DFT results

r²SCAN+rVV10 predicts that a surface Rh atom (bonded to 9 Rh, and to Al of the adsorbate; level with the adsorbate-free surface's top heavy atom) beside intact adsorbed AlHMe2 on adsorbate-free Rh(111) (at a coverage of 1.01/nm²) (remark: at best metastable, as a reacted form is lower) has a shortest bond length Rh-Rh of 2.62 Å, a longest bond length Rh-Rh of 2.80 Å and a bond length Rh-Al (to the adsorbate) of 2.45 Å.
r²SCAN + transition-state theory with r²SCAN vibrations gives an adsorbed Si atom on Pd-terminated Pd2Si(10-11) (Fe2P type) (lowest-energy termination, no surface reconstruction) (remark: this method missed its lab check on pure metals' adatoms; the vibrations may not be converged with the k-points; the crystal distorts easily, so it may depend on the cell; may be far off, as the crystal is nearly unstable; the path runs obliquely to this direction) a log10 of the defect's own diffusion coefficient in cm²/s at 300 °C (across [010]) of -7.7, a log10 of the surface mass-transport diffusivity δD in cm³/s at 100 °C (across [010], stoichiometric crystal) of -30.2, a log10 of the surface mass-transport diffusivity δD in cm³/s at 300 °C (across [010], stoichiometric crystal) of -23.1 and a log10 of the surface mass-transport diffusivity δD in cm³/s at 400 °C (across [010], stoichiometric crystal) of -21.2.
PBEsol on HSE06 geometries predicts that a vacant Si site neighboring an interstitial H atom in low quartz (silicon(IV) oxide) (charge +1, spin 1, about C1 symmetry, nucleus: O with 1 O at 1.21 Å, part of the defect and with the most spin) has an isotropic ¹⁷O hyperfine coupling a of -11.1 MHz, an axial ¹⁷O hyperfine coupling b (A∥ = a + 2b) of 45.3 MHz, a quadrupole coupling eQVzz/h of ¹⁷O of -8.40 MHz and a net spin on the atom (in its Voronoi cell) of 1.009 electrons.
r²SCAN + Boltzmann transport with a constant mean free path gives LuOs2Si2 (I4/mmm) (r2SCAN-optimized geometry) (remark: not checked against measurements) a transverse orbital magnetoresistance Δρ/ρ (averaged over three axes, with field times mean free path at 100 T nm) of 0.71 %, a transverse orbital magnetoresistance Δρ/ρ (averaged over three axes, with field times mean free path at 1000 T nm) of 21 %, a longitudinal orbital magnetoresistance Δρ/ρ (averaged over three axes, with field times mean free path at 100 T nm) of 0.29 % and a longitudinal orbital magnetoresistance Δρ/ρ (averaged over three axes, with field times mean free path at 1000 T nm) of 8.8 %.
transition-state theory on HSE06-D3(BJ)//r²SCAN+rVV10 gives the reaction [C7H5O2]* + Ru(tmm)(CO)3 → [C7H5O2]Ru(tmm)(CO)2* + CO (Ru(tmm)(CO)3 = tricarbonyl(trimethylenemethane)ruthenium) at a full inhibitor layer of benzoic acid (bound by PhCOOH + NH2* → C7H5O2* + NH3; 4.3 per nm²) on a-Si3N4 with 4.3 NH2/nm² and 4.3 NH/nm² (surface cell area 1.16 nm², p = 10 Pa) (remark: not checked against measurements; from a constrained structure, not a true saddle; its edge-sharing tetrahedra may be unusually reactive; one patch of a glass that a learned potential made; the final products' energy is unknown; the slab has a lower form; with estimated vibrations) a log10 of the net rate per site in s⁻¹, ignoring competing reactions (150 °C) of -62.6, a log10 of the net rate per site in s⁻¹, ignoring competing reactions (250 °C) of -50.7 and a log10 of the net rate per site in s⁻¹, ignoring competing reactions (350 °C) of -42.5.
transition-state theory on rev-vdW-DF2//r²SCAN+rVV10 predicts that the reaction RuCp2 → C10H9Ru* + H* (by C-H scission; RuCp2 = bis(cyclopentadienyl)ruthenium) at a full inhibitor layer of butylphosphonic acid (bound by BuPO3H2 → PC4H10O3* + ½ H2; 5.4 per nm²) on bare Cu(111) (1.48 nm² cell, gas at 10 Pa) (remark: not checked against measurements; a surface atom is drawn up, over an unknown barrier; an inhibitor lifts off the surface, over an unknown barrier; from a constrained structure, not a true saddle; includes a rearrangement of the surface; the inhibitors move aside, over an unknown barrier; with estimated vibrations) has a Arrhenius activation energy of the reaction from the adsorbed state (250 °C) of 3.64 eV, a log10 of the rate constant of the reaction from the adsorbed state in s⁻¹ (250 °C) of -22.3 and a log10 of the reaction probability per collision (250 °C) of -36.0.
ωB97M-V//ωB97X-D3(BJ) gives gaseous AlH2(NiPr2) (name: (diisopropylamido)dihydridoaluminium) (remark: not checked against measurements) an adiabatic ionization energy of 7.58 eV.
r²SCAN+rVV10 gives the reaction O-H* + O-Hf(OH)3* → (O)2Hf(OH)2* + H2O (condensation; following O-H* + HfCl4 → O-HfCl3* + HCl and then O-HfCl3* + H2O → O-HfCl2(OH)* + HCl and then O-HfCl2(OH)* + H2O → O-HfCl(OH)2* + HCl and then O-HfCl(OH)2* + H2O → O-Hf(OH)3* + HCl; the grafted Hf is bonded to one O and two OH of the surface) on hydroxylated α-Al2O3(0001) surface (15.3 bridging OH nm⁻²) (1.37 nm² simulation cell) (remark: not checked against measurements) a reaction energy (to the separated products) of 1.72 eV, a reaction energy (to the separated products, at the best site found) of 1.54 eV, a reaction energy (to the adsorbed products, before desorption) of 0.29 eV and a desorption energy of the gaseous product of 1.44 eV.